Compound; Theory; Remark; Result
MgS(100) deposited on TmN(100); r²SCAN+rVV10; -; "work per unit area to separate the interface into two free surfaces 0.66 J/m²; shortest nearest-neighbor distance across the interface 2.16 angstrom; interface dipole 0.24 eV"
amorphous Dy0.7Hf0.3O1.2N0.3 on GaN; dielectric-dependent PBE0; "a learned potential made the glass; 4f levels left out"; computed insulator band gap 4.236 eV
SiO2(110) (I-42d) deposited on Ru(10-11); r²SCAN+rVV10; "an idealized interface; this method failed its lab check"; "relaxed-ion interfacial 1/C -2.6 m²/F; additional equivalent oxide thickness (EOT) including ionic relaxation -0.9 angstrom"
GeH/BiOBr heterobilayer; r²SCAN+rVV10 with HSE06 band edges; -; conduction-band offset (GeH minus BiOBr) 1.682 eV
Ti5Si4(001) deposited on BaNb4O6(001); r²SCAN+rVV10; -; "work per unit area to separate the interface into two free surfaces 1.99 J/m²; shortest nearest-neighbor distance across the interface 1.90 angstrom; ΔΦ (Ti5Si4 relative to BaNb4O6) 0.41 eV"
LaInO3(110)/AgCoO2(0001) heterojunction; r²SCAN+rVV10 with HSE06 band edges; -; "valence-band offset (LaInO3 minus AgCoO2) -0.89 eV; conduction-band offset (LaInO3 minus AgCoO2) 0.67 eV"
TiRu(110) deposited on BP(110); r²SCAN+rVV10; this method failed a lab check: work of separation; work per unit area to separate the interface into two free surfaces 3.88 J/m²
crystalline MoTiC2 on amorphous HfO2 with 2 O/nm² between them; r²SCAN with HSE06 band edges; "a learned potential made the glass; doubtful"; φBp 2.874 eV
MoSi2(001) deposited on HfSiS(001); r²SCAN+rVV10; -; "work per unit area to separate the interface into two free surfaces 0.95 J/m²; shortest nearest-neighbor distance across the interface 2.41 angstrom; ΔΦ (MoSi2 relative to HfSiS) -0.12 eV"
amorphous Ga0.8Si0.2O1.37N0.15 on GaN; r²SCAN with hybrid band edges; a learned potential made the glass; valence band offset (barrier for holes) 0.704 eV
cubic ZrO2(110)/FeSi(110) heterojunction; r²SCAN+rVV10 with HSE06 band edges; -; "valence-band offset (ZrO2 minus FeSi) -2.97 eV; conduction-band offset (ZrO2 minus FeSi) 0.57 eV"
TiAlN2(001) [rock salt (100)] deposited on rhombohedral GeTe(11-20); r²SCAN+rVV10; this method failed a lab check: work of separation; work per unit area to separate the interface into two free surfaces 1.34 J/m²